Calculations on OH adsorbed on Rh(111) precovered with 2.5 Me-amd per nm² (1.57 nm² cell, Me-amd: N,N'-dimethylacetamidinate) with rev-vdW-DF2 yield an adsorbate net charge from Bader charge analysis of -0.48 e, a work function shift upon adsorption of 0.02 eV and an upper end of the adsorbate's harmonic vibrational spectrum of 3494 cm^-1.
With rev-vdW-DF2, we obtain for adsorbed CH3 on Al3Sc(111) (mixed Al/Sc termination, 10.3 Sc/nm² preadsorbed) (supercell area of 1.16 nm²) an adsorbate net charge from Bader charge analysis of -0.81 e, a work function shift upon adsorption of -0.14 eV and an upper end of the adsorbate's harmonic vibrational spectrum of 2800 cm^-1.